DFT results

Formula & Space group & System & Theory & Remark & Result \\
\hline
NaSn2Sb2 & #160 & - & r2SCAN+rVV10 & - & magnetic moment 0.0 μB/atom \\
Ag3MgAl3S7 & #146 & - & DFT-r2SCAN & - & density 3.59 g/cm³; energy above competing phases 63 meV/atom; cohesive energy 3.94 eV/atom \\
spinel-type Li2MoO4 & - & (210) slab & r2SCAN+U+rVV10 & perhaps lowered by a distortion & surface energy 0.8 J/m2 \\
Rh4In3Bi & Im-3m & - & r2SCAN+rVV10 & - & formation energy -0.3 eV/atom \\
alpha-SnO & P4/nmm & - & HSE06 with spin-orbit coupling & - & excess of the least direct gap over the band gap by HSE06 with spin-orbit coupling 2.32 eV; narrowing of HSE06's band gap by spin-orbit coupling 0.01 eV \\
MgV2O6 & #12 & - & DFT-HSE06 & - & computed least direct gap 4.35 eV \\
NaSc5Ir4Ag2 & #129 & - & DFT-r2SCAN & - & magnetic moment 0.0 μB/atom \\
LiCuMgSnS4 & I-4 & - & HSE06+D3 & - & formation energy -1.0 eV/atom \\
KNaLa2Ag(BO3)3 & #46 & - & DFT-HSE06 & - & computed band gap 4.0 eV \\
AlNb4N5 & P63/mmc & neutral Nb vacancy, Nb-rich & DFT-r2SCAN & - & formation energy 3.6 eV \\
Zn(OH)F & #62 & - & DFT-r2SCAN & - & bulk modulus 80 GPa \\
MoO3 & Pnma & (001) surface, on: anion & r2SCAN+U & - & adsorption energy of H on an anion -1.01 eV \\
Sc3Hf2N5 & #166 & - & DFT-r2SCAN & - & volume 11 Å³/atom \\
CaHgMo2O8 & #2 & - & r2SCAN+rVV10 & - & formation energy -2.2 eV/atom \\
Ti4V2O13 & #12 & - & r2SCAN+rVV10 & - & shear modulus 43 GPa; Young's modulus 111 GPa \\
CsSbO2 & #15 & - & G0W0@r2SCAN (with r2SCAN's spin-orbit coupling added) & - & computed least direct gap by G0W0 with spin-orbit coupling 4.41 eV; computed excess of the least direct gap over the band gap by G0W0 with spin-orbit coupling 0.01 eV \\